First-principles data

Q: What does DFT (LDA) give for monoclinic Cd$_{2}$HgZn$_{2}$S$_{5}$ (space group Cm, no. 8) (remark: doubtful: it includes the strain energy of another functional's geometry)?
A: The formation enthalpy is -0.67 eV atom⁻¹.